Task: estimate the vdW-DF-cx result for Ba2MgI6 (P-3).
Answer: net magnetic moment μ 0.00 μB/atom

Task: estimate the r2SCAN+U result for InMoF4 (I41md).
Answer: maximum magnetic moment on an individual atom 1.65 μ_B, volume magnetization μ_0M 0.00 T and energy of the lowest non-ferromagnetic order relative to the ferromagnetic state -25 meV per magnetic atom

Task: estimate the DFT-r2SCAN result for KPtCrF6 (F-43m).
Answer: maximum magnetic moment on an individual atom 2.50 μ_B, volume magnetization μ_0M 0.42 T and energy of the lowest non-ferromagnetic order relative to the ferromagnetic state 32 meV per magnetic atom

Task: estimate the DFT-HSE06 result for Pd2ThO6 (P-31m).
Answer: theoretical band gap 3.01 eV